Computed values

Formula, Case, Method, dTS(S–C) of the bond cleaved in the reaction [Å], Lower bound on the saddle-point imaginary frequency [cm⁻¹], Zero-point correction to the energy barrier (ΔZPE‡) [eV]
clean tungsten (110) surface, "reaction C8H17S* → C8H17* + S* at a full inhibitor layer of 1-octanethiol (bound by OctSH → C8H17S* + ½ H2; 6.1 per nm²), surface cell area 1.48 nm²", r2SCAN+rVV10, 2.54, 130, -0.06